Simulation summary

PBE0@PBE run on Ga6Se3Te2S, sheet (remark: doubtful) finished: E_vac − E_CBM = 2.99 eV